First-principles data

Within DFT-r2SCAN, CaNiSn [P2$_1$/c, No. 14] is found to have a calculated density of 5.37 g/cm³, an energy relative to the most stable decomposition products of 16 meV/atom, an atomisation energy per atom of 3.82 eV per atom and a Fermi-level density of states of 0.32 per eV per atom.
PbCu2O2 [C2/c] was studied in DFT-PBE, where its calculated density equals 7.71 g/cm³, its energy relative to the most stable decomposition products equals -9 meV/atom and its atomisation energy per atom equals 3.93 eV per atom.
Within r2SCAN+U, FrFeSn2O6 [Cm] is found to have a calculated density of 5.43 g/cm³ and an energy relative to the most stable decomposition products of 34 meV/atom.
In the lab, O6V2Zn (C2) shows a density of 4350 kg/m³. Within DFT-r2SCAN, O$_6$V$_2$Zn [P$\bar{1}$, No. 2] is found to have a calculated density of 1.99 g/cm³, an energy relative to the most stable decomposition products of 25 meV/atom and an atomisation energy per atom of 5.40 eV per atom.